Simulation summary

With r2SCAN on r2SCAN+rVV10 geometries, we obtain for a (11-20)-cut slab of B4 (wurtzite, P63mc) ZnO with 14 cationic layers and vacuum on both sides (bare surfaces) (remark: not checked against measurements) a surface energy per unit area (mean of both faces) of 1.17 J m⁻², a formation energy E_f with respect to bulk wurtzite (P63mc) of 151.2 meV per cation and a size of the vacuum-level shift from one face to the other of 0.02 eV.
With rev-vdW-DF2, we obtain for MoO2Cl2* → MoOCl2* + O* on the Si-terminated (10-11) surface of hexagonal MoSi2 (remark: the barrier may be too low, as DFT didn't follow the whole path) a Mo-O bond length in the transition state (breaking bond) of 2.97 angstrom, a TS imaginary mode frequency with a frozen slab (absolute value) of 54 cm^-1, a net atomic Bader charges summed over the adsorbate in the transition state of -2.34 e and a ZPE(TS) − ZPE(reactant state) of -0.01 eV.
With HSE06 on r2SCAN geometries, we obtain for an O atom (bonded to 2 In and 2 Ga; 3.39 Å from the defect) at interstitial H (charge +1; as a hydroxyl; nearest metals Zn at 2.5 Å, Ga at 2.5 Å, In at 2.6 Å, Zn at 2.6 Å and In at 2.9 Å) in a-InGaZnO4 (remark: such values missed their lab check; a learned potential made the glass; includes a lasting rearrangement of the glass) an electric quadrupole coupling constant C_Q of the O-17 nucleus of 1.46 MHz.
With HSE06 ΔSCF on r2SCAN+rVV10 geometries, we obtain for a surface Hf atom (bonded to 6 O, and to F of the adsorbate; 1.6 Å below the adsorbate-free surface's top heavy atom; one of 2 alike) beside intact adsorbed BF3 on hydroxylated monoclinic HfO2(-111), with 2.3 terminal OH and 2.3 bridging OH per nm² (coverage 0.76 per nm²) (remark: its lab check passed, but had no case like this; less sure for a transition metal in a compound) a Hf 4f7/2 core-level shift with respect to the substrate line of 0.46 eV.
Calculations on (2,4-dimethylpentadienyl)(ethylcyclopentadienyl)ruthenium adsorbed on amorphous TiO2 with 4.1 OH per nm² (1.46 nm² cell) with transition-state theory on optB88-vdW//r2SCAN+rVV10 (remark: not checked against measurements; one patch of a glass that a learned potential made) yield a molecular desorption activation energy from the local Arrhenius slope at 250 °C of 1.54 eV, a log10 of the first-order rate constant for molecular desorption in s⁻¹ at 150 °C of -0.4, a log10 of the first-order rate constant for molecular desorption in s⁻¹ at 250 °C of 3.1, a log10 of the first-order rate constant for molecular desorption in s⁻¹ at 350 °C of 5.4 and a log10 of the first-order rate constant for molecular desorption in s⁻¹ at 450 °C of 7.1.
Calculations on the gas-phase dissociative electron attachment e⁻ + ScFCl2 → ScCl2 + F⁻ with PBE0-D3(BJ)//ωB97X-D3(BJ) (remark: not checked against measurements) yield a thermochemical threshold E_th(0 K) of 3.47 eV.
Calculations on the gas-phase reaction Cu(Me-amd)2 → Cu(Me-amd) + Me-amd (Me-amd: N,N'-dimethylacetamidinato) with PBE0-D3(BJ) yield a R(Cu-N_LG) in the reactant, LG = leaving group of 1.985 angstrom, a total WMBO to the leaving ligand of 0.64, a q_Bader(LG), reactant (LG = leaving group) of -0.55 e and a non-ZPE-corrected dissociation energy to fragments in their unrelaxed geometries of 325 kJ mol⁻¹.
Calculations on the gas-phase reaction Hf(CH2SiMe3)(NMe2)3 → Hf(NMe2)3 + CH2SiMe3 with r2SCAN-D4//PBE0-D3(BJ) (remark: not checked against measurements) yield a bond dissociation enthalpy at 298 K of 319.6 kJ mol⁻¹.
Calculations on layered hexagonal (held flat) GaN with Sc on 41.7% of the cation sites (clamped to the wurtzite phase's (0001) plane at +3% biaxial strain, one quasi-random Ga28Sc20N48 cell) with r2SCAN (remark: not checked against measurements) yield an a-axis length of 3.437 angstrom and a unit-cell parameter c of 4.620 angstrom.
With ωB97M-V//ωB97X-D3(BJ), we obtain for gaseous HfMeF (name: fluoro(methyl)hafnium) (remark: not checked against measurements; the spin-orbit correction may lower a closed shell slightly too much) an ionization energy without geometry relaxation of 7.21 eV, an adiabatic ionisation energy of 7.00 eV, a vertical EA of 0.42 eV and an adiabatic electron affinity (EA_a) of 0.51 eV.
With r2SCAN+rVV10, we obtain for the reaction HfCp(NMe2)3 → C11H22HfN3* + H* (by C-H scission; HfCp(NMe2)3 = (cyclopentadienyl)tris(dimethylamido)hafnium) at a full inhibitor layer of 2,2,6,6-tetramethyl-3,5-heptanedione (enol) (bound by Hthd → C11H19O2* + ½ H2; 1.3 per nm²) on W (110), bare (1.48 nm² surface unit cell) a Bader charge on the reacting W atom in the transition state of 0.11 e, a Bader charge on the reacting C atom in the transition state of 0.50 e and a Bader charge on the reacting H atom in the transition state of -0.35 e.
With HSE06, we obtain for the F_O defect in beta-Ga2O3 (C2/m) (lowest-energy configuration for each charge state) (remark: not checked against measurements) a charge-state +1 relaxation volume, Fermi level pinned to the valence band edge of 1.5 Å^3, a trace of the relaxation volume tensor for q = +1, E_F at the CBM of 8.9 Å^3, a sensitivity of the defect formation energy to biaxial tensile strain in the (001) plane, charge state +1, electron chemical potential at the VBM of -16 meV/% and a strain coefficient of the formation energy for uniaxial stress along [100], tension positive, charge state q = +1, E_F = VBM of 16 meV/%.
Calculations on Mo(CH2CHCH2)Cp adsorbed on Mo(321) with r2SCAN+rVV10//rev-vdW-DF2 (remark: the same calculation in rev-vdW-DF2 missed its lab check) yield a formation energy referenced to solid Mo and gas-phase CH4 and H2 of 5.51 eV.
With r2SCAN+rVV10, we obtain for the coincidence interface of Cu(111) with N-terminated wurtzite AlN(000-1) (13:9 coincidence cell, rotation angle 13.9°, AlN strained by -2.2% and -2.2%) (remark: not checked against measurements; an idealized interface; the clean interface may be only metastable) a work of cleaving inside the Cu, leaving its interfacial layer attached of 3.93 J m⁻².
Calculations on an In atom (bonded to 6 O at 2.06 to 2.54 Å) in amorphous In-Ga-Zn-O (In:Ga:Zn = 4:1:1) (no defects, quench #1) with r2SCAN with semicore states (remark: such values missed their lab check, which had only other elements; a learned potential made the glass) yield a C_Q(¹¹⁵In) of -209 MHz.
Calculations on the gas-phase dissociative ionization e⁻ + iPrOH → OiPr + H⁺ + 2 e⁻ (parent molecule: isopropanol) with PBE0-D3(BJ)//ωB97X-D3(BJ) yield a thermochemical threshold E_th(0 K) of 17.91 eV.